Simulation summary

We ran r²SCAN on aluminum nitride (space group P6₃mc, hexagonal) (wurtzite structure, under a constant hydrostatic pressure of 4 GPa, in shear on (0001) along [1-100], other stresses relaxed, stress and strain counted from the hydrostatic state) and found that its strain enthalpy ΔH at shear strain γ = 1.4% is 0.8 meV per atom, its strain enthalpy ΔH at shear strain γ = 3.5% is 4.9 meV per atom, its strain enthalpy ΔH at shear strain γ = 7% is 19.3 meV per atom, its strain enthalpy ΔH at shear strain γ = 10.5% is 42.5 meV per atom, its strain enthalpy ΔH at shear strain γ = 14% is 73.6 meV per atom and its strain enthalpy ΔH at shear strain γ = 17.5% is 111.4 meV per atom.

When iridium (space group Fm3̄m, cubic) (under a constant hydrostatic pressure of 8 GPa, in tension along [100], other stresses relaxed, stress and strain counted from the hydrostatic state) is calculated with r²SCAN, the deformation enthalpy at 1% elongation is 2.3 meV per atom, the deformation enthalpy at 2.5% elongation is 14.0 meV per atom, the deformation enthalpy at 5% elongation is 54.0 meV per atom, the deformation enthalpy at 7.5% elongation is 116.0 meV per atom and the deformation enthalpy at 10% elongation is 196.2 meV per atom.

We ran r²SCAN on nickel monoaluminide (space group Pm3̄m, cubic) (under a constant hydrostatic pressure of 8 GPa, in shear on (110) along [001], other stresses relaxed, stress and strain counted from the hydrostatic state) and found that its strain enthalpy ΔH at shear strain γ = 1.4% is 1.0 meV per atom, its strain enthalpy ΔH at shear strain γ = 3.5% is 6.5 meV per atom, its strain enthalpy ΔH at shear strain γ = 7% is 25.7 meV per atom, its strain enthalpy ΔH at shear strain γ = 10.5% is 56.5 meV per atom, its strain enthalpy ΔH at shear strain γ = 14% is 96.9 meV per atom and its strain enthalpy ΔH at shear strain γ = 17.5% is 144.8 meV per atom.

When tungsten disilicide (space group I4/mmm, tetragonal) (C11b structure, under a constant hydrostatic tension of 2 GPa, in tension along [001], other stresses relaxed, stress and strain counted from the hydrostatic state) is calculated with r²SCAN (remark: past the first instability in r2SCAN), the deformation enthalpy at 10% elongation is 163.2 meV per atom, the deformation enthalpy at 12.5% elongation is 233.5 meV per atom, the deformation enthalpy at 15% elongation is 307.5 meV per atom, the deformation enthalpy at 16.2% elongation is 345.1 meV per atom, the deformation enthalpy at 17.5% elongation is 382.8 meV per atom and the deformation enthalpy at 20% elongation is 456.7 meV per atom.

When TaN (space group P-6m2) (WC-type structure, under a constant hydrostatic pressure of 8 GPa, in tension along [2-1-10], other stresses relaxed, stress and strain counted from the hydrostatic state) is calculated with r²SCAN, the deformation enthalpy at 15% elongation is 345.3 meV per atom, the deformation enthalpy at 17.5% elongation is 444.5 meV per atom, the deformation enthalpy at 20% elongation is 548.4 meV per atom, the deformation enthalpy at 22.5% elongation is 654.3 meV per atom, the deformation enthalpy at 25% elongation is 759.5 meV per atom and the deformation enthalpy at 26.2% elongation is 810.9 meV per atom.

When aluminum (space group Fm3̄m, cubic) (under a constant hydrostatic pressure of 4 GPa, in tension along [111], other stresses relaxed, stress and strain counted from the hydrostatic state) is calculated with r²SCAN, the deformation enthalpy at 15% elongation is 113.7 meV per atom.

When tantalum (space group Im3̄m, cubic) (under a constant hydrostatic pressure of 8 GPa, in shear on (112) along [-1-11], other stresses relaxed, stress and strain counted from the hydrostatic state) is calculated with r²SCAN (remark: past the first instability in r2SCAN), the strain enthalpy ΔH at shear strain γ = 17.5% is 86.7 meV per atom, the strain enthalpy ΔH at shear strain γ = 19.5% is 102.2 meV per atom, the strain enthalpy ΔH at shear strain γ = 21% is 114.0 meV per atom, the strain enthalpy ΔH at shear strain γ = 22.8% is 127.6 meV per atom and the strain enthalpy ΔH at shear strain γ = 24.5% is 140.5 meV per atom.

We ran r²SCAN on gallium arsenide (space group F4̄3m, cubic) (under a constant hydrostatic pressure of 8 GPa, in tension along [100], other stresses relaxed, stress and strain counted from the hydrostatic state) (remark: past the first instability in r2SCAN) and found that its deformation enthalpy at 27.5% elongation is 466.1 meV per atom, its deformation enthalpy at 28.7% elongation is 501.0 meV per atom, its deformation enthalpy at 30% elongation is 538.3 meV per atom and its deformation enthalpy at 32.5% elongation is 606.5 meV per atom.

When copper (space group Fm3̄m, cubic) (under a constant hydrostatic pressure of 4 GPa, in tension along [100], other stresses relaxed, stress and strain counted from the hydrostatic state) is calculated with r²SCAN (remark: past the first instability in r2SCAN), the deformation enthalpy at 25% elongation is 227.7 meV per atom, the deformation enthalpy at 27.5% elongation is 271.0 meV per atom, the deformation enthalpy at 30% elongation is 316.5 meV per atom, the deformation enthalpy at 32.5% elongation is 363.3 meV per atom, the deformation enthalpy at 35% elongation is 411.0 meV per atom and the deformation enthalpy at 37.5% elongation is 458.9 meV per atom.

We ran r²SCAN on carbon (space group Fd3̄m, cubic) (under a constant hydrostatic tension of 2 GPa, in shear on (111) along [11-2], other stresses relaxed, stress and strain counted from the hydrostatic state) and found that its strain enthalpy ΔH at shear strain γ = 21% is 346.6 meV per atom, its strain enthalpy ΔH at shear strain γ = 24.5% is 454.3 meV per atom, its strain enthalpy ΔH at shear strain γ = 28% is 569.3 meV per atom, its strain enthalpy ΔH at shear strain γ = 30.2% is 644.4 meV per atom, its strain enthalpy ΔH at shear strain γ = 31.5% is 685.1 meV per atom and its strain enthalpy ΔH at shear strain γ = 32.4% is 710.4 meV per atom.

When MoSi2 (space group I4/mmm) (C11b structure, under a constant hydrostatic tension of 2 GPa, in tension along [100], other stresses relaxed, stress and strain counted from the hydrostatic state) is calculated with r²SCAN (remark: past the first instability in r2SCAN), the deformation enthalpy at 15% elongation is 271.2 meV per atom, the deformation enthalpy at 16.6% elongation is 319.9 meV per atom, the deformation enthalpy at 17.5% elongation is 349.3 meV per atom, the deformation enthalpy at 18.1% elongation is 368.2 meV per atom, the deformation enthalpy at 18.8% elongation is 386.5 meV per atom and the deformation enthalpy at 20% elongation is 419.9 meV per atom.

When tungsten (space group Im3̄m, cubic) (under a constant hydrostatic tension of 2 GPa, in tension along [100], other stresses relaxed, stress and strain counted from the hydrostatic state) is calculated with r²SCAN, the deformation enthalpy at 15% elongation is 310.9 meV per atom, the deformation enthalpy at 17.5% elongation is 383.4 meV per atom and the deformation enthalpy at 20% elongation is 451.8 meV per atom.

We ran r²SCAN on rhodium (space group Fm3̄m, cubic) (under a constant hydrostatic pressure of 4 GPa, in shear on (111) along [11-2], other stresses relaxed, stress and strain counted from the hydrostatic state) and found that its strain enthalpy ΔH at shear strain γ = 17.5% is 135.8 meV per atom.

We ran r²SCAN on ruthenium (space group P6₃/mmc, hexagonal) (under a constant hydrostatic pressure of 4 GPa, in tension along [2-1-10], other stresses relaxed, stress and strain counted from the hydrostatic state) and found that its deformation enthalpy at 13.8% elongation is 250.2 meV per atom and its deformation enthalpy at 15% elongation is 280.0 meV per atom.

When TiN (space group Fm-3m) (under a constant hydrostatic pressure of 8 GPa, in tension along [111], other stresses relaxed, stress and strain counted from the hydrostatic state) is calculated with r²SCAN (remark: past the first instability in r2SCAN), the deformation enthalpy at 20% elongation is 476.5 meV per atom, the deformation enthalpy at 22.5% elongation is 591.4 meV per atom, the deformation enthalpy at 25% elongation is 715.5 meV per atom, the deformation enthalpy at 27.5% elongation is 847.9 meV per atom, the deformation enthalpy at 30% elongation is 987.8 meV per atom and the deformation enthalpy at 32.5% elongation is 1134.1 meV per atom.